{"formula": "WSSe", "case": "sheet, +1.2% biaxial strain in its plane", "xc": "r²SCAN", "remark": "doubtful", "CBM depth below vacuum [eV]": 4.4}
{"formula": "trigonal MoWN2", "sg": "P3m1, #156", "case": "ε_[11-20] = +2.4%, uniaxial", "xc": "PET-OMAD-S (machine-learned potential)", "cell volume per atom [Å^3/atom]": 10}
{"formula": "orthorhombic Al2GaAs3", "sg": "Imm2, #44", "case": "under biaxial strain of +2% in the (001) plane", "xc": "GGA-PBEsol", "lattice parameter a [angstrom]": 4.104, "b-axis length [angstrom]": 12.31, "lattice constant c [angstrom]": 5.568, "mass density [g cm⁻³]": 4.115, "average nearest-neighbour interatomic distance [angstrom]": 2.477, "shortest As–X distance (X in the first shell) [angstrom]": 2.476}
{"formula": "trigonal AlGaInAs3", "sg": "P3m1, #156", "xc": "MACE-MPA-0 (machine-learned potential)", "Hill shear modulus [GPa]": 26.44, "aggregate Young's modulus Y (VRH) [GPa]": 69.46, "c11 [GPa]": 106.0, "c12 [GPa]": 43.50, "c13 [GPa]": 34.99, "c33 [GPa]": 119.5}
{"formula": "RuNi2Cu2", "sg": "C2/m", "case": "+3% biaxial strain in the (100) plane, other dimensions held", "xc": "CHGNet 0.3.0 (machine-learned potential)", "strain energy [meV/atom]": 24.85, "mean in-plane stress (negative in compression) [GPa]": 9.806}
{"formula": "orthorhombic TiF2Br2", "sg": "Cmmm, #65", "case": "+1.6% (010) biaxial strain, out-of-plane dimension fixed", "xc": "MACE-MPA-0+D3(BJ) (machine-learned potential)", "strain energy [meV/atom]": 5.424, "mean in-plane stress (negative in compression) [GPa]": 2.085}
{"formula": "rutile FeF2", "sg": "P42/mnm", "case": "-1% biaxial strain in the (001) plane", "xc": "MACE-MPA-0 (machine-learned potential)", "strain energy [meV/atom]": 0.896, "mean in-plane stress (negative in compression) [GPa]": -1.117}
{"formula": "tetragonal Al2LuLaO6", "sg": "I-42m, #121", "case": "+2% (001) biaxial strain, out-of-plane dimension fixed", "xc": "PBE+D4", "directionally averaged hole effective mass (harmonic mean) [m_e]": 1.151}
{"formula": "LiFeZr2O6", "sg": "Pmm2", "case": "at 8 GPa", "xc": "r²SCAN", "lattice parameter a [angstrom]": 3.439, "b-axis length [angstrom]": 8.697, "lattice constant c [angstrom]": 3.970, "mass density [g cm⁻³]": 4.771, "average nearest-neighbour interatomic distance [angstrom]": 1.985, "mean Zr-site bond distance (CN = 6) [angstrom]": 2.146}
{"formula": "monoclinic HfSi2N4", "sg": "Pm, #6", "case": "lattice fixed to that of GeSi2N4", "xc": "GGA-PBE", "calculated energy band gap [eV]": 2.1}
{"formula": "monoclinic Zn5Mg3S4Se4", "sg": "Pm, #6", "case": "ε_[010] = +0.75%, uniaxial", "xc": "HSE06@PBE", "calculated energy band gap [eV]": 2.9}
{"formula": "CuSe", "sg": "F-43m", "xc": "LDA (VWN)", "DOS within ~0.2 eV of E_F [states/eV per atom]": 0.776, "average Fermi velocity [10⁵ m/s]": 5.471}
{"formula": "thortveitite-type Mg2As2O7", "sg": "C2/m, #12", "case": "under biaxial strain of -3% in the (010) plane", "xc": "PET-OMat-S (machine-learned potential)", "lowest zone-centre optic mode frequency (negative when imaginary) [1/cm]": -103.2}
{"formula": "orthorhombic CuInO", "sg": "Cmme, #67", "xc": "GGA-PBE", "ΔE_f [eV atom⁻¹]": -0.4}
{"formula": "trigonal Pb5SiC2", "sg": "P3m1, #156", "case": "under biaxial strain of -1.5% in the (0001) plane", "xc": "GGA-PBEsol", "strain perpendicular to the (0001) plane [%]": 1.517}
{"formula": "CuLiBr2", "case": "free-standing 2D crystal, uniaxially strained in-plane by +1%, normal to a shortest lattice vector, remaining dimensions unchanged", "xc": "HSE06+D3(BJ)", "calculated energy band gap [eV]": 4.0}